DFT results

Gd2CuO4 [I4/mmm], under uniaxial strain of -2.4% in the [100] direction, other dimensions fixed by r²SCAN → near-Fermi-level density of states (DOS, window half-width ≈ 0.2 eV) 0.095 states/eV per atom, DOS spin polarization near E_F -5.40 %, max. atomic spin moment m_s 6.744 Bohr magnetons
CdTeSe2 [C2/m] by rev-vdW-DF2 → compression modulus 48 GPa
SrTa2O6 [P4/mmm], (001)-plane biaxial strain: +1% by HSE06 → computed minimum direct energy gap 4.172 eV, median optical transition energy 9.398 eV, elastic strain energy 3.707 meV/atom, mean in-plane normal stress in the tension-positive convention 4.564 GPa [experiment: unstrained SrTa2O6 (orthorhombic, Pnma): band gap = 4.4 eV]
LaCoZn6 [P4/mmm] by r²SCAN+SOC (remark: not the ground state) → computed energy gap 0.0 eV